Simulation summary

bulk zinc blende (F-43m) GaN was studied in one-shot HSE06 on r2SCAN+rVV10 orbitals and geometries (remark: not checked against measurements), where its formation energy E_f with respect to bulk wurtzite (P63mc) equals 17.9 meV per cation.